Simulation summary

| Formula | Theory | Result |
|---|---|---|
| Mo(110) on Sn-ended Ti2SnC(0001) (211 MAX structure) | r2SCAN+rVV10 | work of separation W$_{sep}$ 3.48 J m-2; W$_{ad}$ (capped at 2γ_metal) 3.48 J m-2; θ$_c$ 88.1 degrees; interfacial separation 2.38 angstrom |
| SiC (110) (F$\bar{4}$3m)/cubic TiNiSn (110) interface | r2SCAN+rVV10 | work of separation W$_{sep}$ 3.69 J m-2; d$_{min}$ (film–substrate) 2.18 angstrom; interface dipole (ID) 0.890 eV |